compound & space group & method & computed band gap E$_g$ [eV] \\
\hline
WPtCu & I4mm, No. 107 & OFR2 & 0.0 \\